Simulation summary

single Nb adatom on the Cu(111) surface
functional: r²SCAN+rVV10
shortest adatom–Cu bond length at the global-minimum site: 2.49 Å
adsorption height at the most stable site, measured from the clean surface's topmost atom: 1.97 Å
Bader charge in the ground-state adsorption site: 0.65 e
adatom spin moment magnitude (Hirshfeld) at the preferred adsorption site: 2.87 μ_B